First-principles data

Task: estimate the GGA-PBEsol result for Pt substituting for Hg in stannite-type HgCu₂GeS₄ (site fraction 1/4).
Answer: substitution energy E_sub 0.77 eV

Q: What does HSE give for P substituting for O (site 1 of 3) in hexagonal perovskite Ta₄Ba₅O₁₅ (site fraction 1/15) (remark: doubtful: it includes the strain energy of another functional's geometry)?
A: The substitution energy E_sub is 7.21 eV.

Task: estimate the HSE result for Pb substituting for Ge in stannite-type ZnCu₂GeS₄ (site fraction 1/4) (remark: doubtful: it includes the strain energy of another functional's geometry).
Answer: substitution energy E_sub 1.24 eV

Task: estimate the GGA-PBEsol result for Au substituting for Cu in Ag3CuF8 (space group R-3m) (1 in 4).
Answer: substitution energy E_sub 2.19 eV

Task: estimate the MACE-MPA-0 (machine-learned potential) result for P substituting for In in CuAu-ordered CuInS2 (space group P-4m2) (1 in 8).
Answer: substitution energy E_sub 2.59 eV

Task: estimate the PET-OMat-S (machine-learned potential) result for Mo substituting for Ru (next to 4 Al and 4 Ti) in Al₂IrRu₃Ti₂ (space group P4/mmm) (site fraction 1/12).
Answer: substitution energy E_sub 2.08 eV

Q: What does GGA-PBEsol give for Ta substituting for Ti in Ti₂Hf₃C₅ (space group C2/m) (site fraction 1/6)?
A: The substitution energy E_sub is -0.21 eV.

Task: estimate the LDA result for Ge substituting for Al in Al₄Zn₃Ba (space group P4/mmm) (site fraction 1/16) (remark: doubtful: it includes the strain energy of another functional's geometry).
Answer: substitution energy E_sub -0.03 eV

Task: estimate the GGA-PBEsol result for Ir substituting for Al in AlFe (space group Pm-3m) (site fraction 1/16).
Answer: substitution energy E_sub 0.80 eV

Task: estimate the LDA result for I substituting for Se (site 1 of 4) in TaMoS2Se2 (space group P3m1) (1 in 12) (remark: doubtful: it includes the strain energy of another functional's geometry).
Answer: substitution energy E_sub 0.86 eV

Q: What does PET-OMat-S (machine-learned potential) give for Cr substituting for Si in L12 Ni₃Si (site fraction 1/8)?
A: The substitution energy E_sub is 1.90 eV.

Q: What does SevenNet-0 (machine-learned potential) give for Pb substituting for Ge in Ca3GeN (space group Pm-3m) (1 in 8)?
A: The substitution energy E_sub is -0.01 eV.

Task: estimate the HSE result for Ca substituting for Zn in SnZnCu₂S₄ (space group I-42m) (site fraction 1/4) (remark: doubtful: it includes the strain energy of another functional's geometry).
Answer: substitution energy E_sub -1.71 eV

Task: estimate the r²SCAN result for Ir substituting for Rh in RhMoNbTa (space group F-43m) (site fraction 1/8).
Answer: substitution energy E_sub -0.41 eV

Q: What does PET-OMat-S (machine-learned potential) give for In substituting for Sb in Pt₇CaSb₂P₂ (space group I4/mmm) (site fraction 1/4)?
A: The substitution energy E_sub is 0.18 eV.

Q: What does r²SCAN give for As substituting for Si (4-fold site) in AlRh₄Ca₂Si₃ (space group C222) (site fraction 1/9)?
A: The substitution energy E_sub is 0.17 eV.